1. silicon vacancy near the interface between SiO₂ and Si(001) in model 3, 3.4 Å into the Si from interface 1: TASK (remark: one site in one model; a nearby site is lower; a lower state of another sort isn't counted; includes a wider rearrangement of the stack; the same calculation in HSE06 missed its lab check) (0/-1) charge transition level above the Si VBM 0.70 eV